Calculated properties

Al<sub>2</sub>GaSb<sub>2</sub>As (Imm2, orthorhombic), (001) in-plane biaxial strain of +1.5%; r2SCAN meta-GGA; volume per atom 27.5 Å^3/atom
L11 NiCu (R-3m), at 1.5 GPa; MACE-MPA-0 (machine-learned potential); volume per atom 11.3 Å^3/atom
ZnAl2Se4 (I-4); DFT-LDA; lowest zone-center optical phonon frequency (negative if imaginary) 83.54 cm^-1
AgP<sub>2</sub> (P2<sub>1</sub>/c, monoclinic), (001) in-plane biaxial strain of +1%; DFT (PBEsol); theoretical band gap 0.45 eV
cubic TiSrO<sub>3</sub>; WC; theoretical minimum direct energy gap 2.193 eV; vs measured: smallest direct gap = 3.75 eV (cubic perovskite)
vacancy-ordered double perovskite Cs<sub>2</sub>TeCl<sub>6</sub>, -2.4% strain along [110], no Poisson relaxation; DFT (PBE) (remark: doubtful); electron band mass 0.71 m_e
Sn<sub>3</sub>MgO<sub>4</sub> (P4mm, tetragonal); revTPSS; theoretical band gap 1.10 eV
GaAgPtMg (F-43m, cubic), 8 GPa; optB88-vdW; N(E) within ~0.2 eV of E<sub>F</sub> 0.309 states/eV per atom; avg. Fermi velocity v<sub>F</sub> 10.43 10⁵ m/s